Formula  Symmetry  System  Functional  Result
c-Si  -  N at an interstitial site neighboring substitutional Te, Cs geometry, charge q = +1  PBEsol at r2SCAN's lattice  mean distance from N to 3 Si neighbours (for the defect's N, 64-site cell, one k-point) 1.740 Å
4H-SiC  P63mc  N on C's site next to a vacancy of Si, 4H polytype, charge -1, Cs symmetry  PBEsol at r2SCAN's lattice  mean distance from N to 3 Si neighbours (for the defect's N) 1.770 Å